* CdHgIn2Al2O8 (Pm, no. 6), -0.8% biaxial strain in the (001) plane: DFT (PBE) mean atomic volume 12.7 A^3/atom
* GeSi2N4 (R3m, no. 160): GFN1-xTB (tight binding) theoretical bandgap 2.73 eV
* TiVTe4, two-dimensional (2D) nanosheet: DFT (PBE) work function φ 4.69 eV
* La2Cl3Br3 (Pm, no. 6), +1.8% shear strain between [010] and [001]: DFT (PBE) strain energy 0.645 meV/atom, shear stress τ 0.384 GPa
* NaLaZr2O6 (P4/mmm, no. 123): DFT (PBEsol) mean atomic volume 13.8 A^3/atom
* CoFe (Cmmm, no. 65), +0.5% uniaxial strain along [001]: DFT (PBEsol) distance from Fe to its farthest first-shell neighbor 2.423 Å, strain averaged over the two transverse directions -0.161 %
* TaCrMoC3 (P3m1, no. 156), +2% biaxial strain in the (0001) plane, other dimensions held: DFT (r2SCAN) theoretical bandgap 0.00 eV
* Sc2CO (R3m, no. 160): SevenNet-l3i5 (machine-learned potential) formation energy from the elements -1.62 eV per atom
* C (Fd-3m, no. 227), +3.6% biaxial strain in the (001) plane: vdW-DF-cx lowest optical-branch frequency at the BZ center (negative for an imaginary mode) 1206 cm^-1
* FeCoPd (Pmm2): SevenNet-l3i5 (machine-learned potential) (remark: doubtful: it relaxed to a cell whose proportions differ from the given one's by over 8%; without LO-TO splitting) maximum zone-center phonon frequency (no LO-TO splitting) 312 cm^-1
* YSc4InN6 (Amm2, no. 38), +1.2% biaxial strain in the (001) plane: DFT (r2SCAN) lattice parameter a 4.671 Å, lattice parameter b 11.46 Å, cell parameter along the c axis 6.476 Å, mass per unit volume 4.479 g/cm^3, average distance from each atom to its closest neighbor 2.151 Å, minimum first-shell distance around In 2.221 Å
* SnGeC6 (P-42m, no. 111): DFT (PBE) aggregate shear-wave velocity V_S 5.396 km s⁻¹, elastic-constant Debye temperature T_D 834.9 K